First-principles data

| crystal | space group | system | theory | remark | result |
|---|---|---|---|---|---|
| isolated Hf adatom on an unsupported 1T-SnS$_2$ monolayer | - | - | HSE06 hybrid DFT | depends on the cell's size; the same atoms are lower as another defect; not checked against measurements | binding energy of the free neutral atom to the sheet (positive if bound) 6.05 eV |
| near-interfacial V_O defect (neighbor substitution: 2 Hf → 2 La) in the all-amorphous HfO$_2$/In$_2$O$_3$ heterostructure | - | 1.0 Å deep in a-HfO$_2$, measured from interface 1 | HISS | one site in one model; a metastable level in HSE06; the same calculation in HSE06 missed its lab check | (+2/+1) charge transition level above the VBM of amorphous In$_2$O$_3$ 2.39 eV; (+1/0) charge transition level above the VBM of amorphous In$_2$O$_3$ 1.20 eV |
| amorphous-phase InGaZnO$_4$ | - | O atom (of a hydroxyl; neighbours In at 2.13 Å (which has 5 O), In at 2.19 Å (6 O); H at 0.979 Å; 0.98 Å from the defect) at interstitial H (charge +1; as a hydroxyl; nearest metals Zn at 2.3 Å, In at 2.5 Å, In at 2.6 Å, Ga at 2.8 Å and Zn at 3.0 Å) | HSE06 on r2SCAN geometries | such values missed their lab check; a learned potential made the glass; the sign means little, as η is near 1 | ¹⁷O NMR quadrupolar coupling parameter C_Q 6.22 MHz; asymmetry parameter of the nuclear quadrupole interaction 0.92 |
| gaseous BHBr | - | name: bromohydridoboron | ωB97M-V//ωB97X-D3(BJ) | - | energy change of the cation on relaxation from the neutral geometry -1.18 eV; energy change on structural relaxation of the anion after vertical electron attachment -0.55 eV |
| c-silicon | - | Ga–Ga complex (GaSi–GaSi), charge -1, spin 1/2, about D3d symmetry, nucleus: Si with 4 Si at 2.36 Å, 6.54 Å from the atom with the most spin, mean of 6 alike | r2SCAN on HSE06 geometries | the isotropic part lacks core polarization | ²⁹Si isotropic hyperfine coupling constant -0.64 MHz; axial spin-dipolar term b of the ²⁹Si A-tensor (A∥ = a$_{iso}$ + 2b) -0.45 MHz |
| NaCl-type AlN with 25% Zn and 25% Hf substitution on the cation sublattice | - | fully relaxed Al$_{24}$Zn$_{12}$Hf$_{12}$N$_{48}$ supercell, one special quasi-random structure | r2SCAN+rVV10 | - | volume per cation site 19.53 Å^3 |
| Hf(OMe)4 adsorbed on amorphous SiO2 with 4.1 F per nm² | - | coverage 0.69 per nm², reacted: split into HfC3H9O3 (on O) and CH3O (on Si), 1 Hf-O bond opened | ωB97M-V//r2SCAN+rVV10 | not checked against measurements; one small patch, and a learned potential made the glass; counts from the monomer, though the vapour can be largely dimers; the surface is metastable, as it has a lower form; other products may be lower | reactive adsorption energy relative to the gas-phase molecule (negative = exothermic) -1.61 eV |
| the gas-phase dissociative ionization e⁻ + SeH → Se⁺ + H + 2 e⁻ | - | - | B2GP-PLYP-D3(BJ)//ωB97X-D3(BJ) | not checked against measurements | reaction threshold energy from thermochemistry at 0 K 12.74 eV |
| Si2N2O | Cmc21 | interstitial H next to interstitial H, charge +1, spin 1/2, about C1 symmetry, nucleus: Si with 1 O at 1.62 Å and 3 N at 1.72 to 1.73 Å, 2.72 Å from the atom with the most spin | r2SCAN on HSE06 geometries | this charge is never the stable one; the isotropic part lacks core polarization | ²⁹Si isotropic hyperfine coupling constant -1.31 MHz; axial spin-dipolar term b of the ²⁹Si A-tensor (A∥ = a$_{iso}$ + 2b) -0.63 MHz |
| gas-phase dissociative electron attachment e⁻ + MoO2(Me-amd) → MoO(Me-amd) + O⁻ | - | Me-amd: N,N'-dimethylacetamidinato | PBE0-D3(BJ)//ωB97X-D3(BJ) | not checked against measurements | reaction threshold energy from thermochemistry at 0 K 5.33 eV |
| amorphous HfO$_2$ with 6.7 OH per 100 Å² of surface | - | tricarbonyl(trimethylenemethane)ruthenium adsorbed on a full inhibitor layer of butylphosphonic acid (bound by BuPO3H2 + OH* → PC4H10O3* + H2O; 3.3 per nm²), less one molecule per cell,, surface cell area 1.19 nm² | transition-state theory on ωB97M-V//r2SCAN+rVV10 | not checked against measurements; one patch of a glass that a learned potential made; with estimated vibrations | Arrhenius activation energy E$_a$,des for desorption of the intact molecule, T = 250 °C 0.76 eV; log10 of the rate coefficient for molecular desorption in s⁻¹ at 150 °C 8.4; log10 of the rate coefficient for molecular desorption in s⁻¹ at 250 °C 10.2; log10 of the rate coefficient for molecular desorption in s⁻¹ at 350 °C 11.4 |
| the reaction CH3C(O)O* + O* → CH2C(O)O* + OH* on Co(0001) | - | - | optB88-vdW//rev-vdW-DF2 | not checked against measurements | reaction energy with each species adsorbed separately 0.92 eV |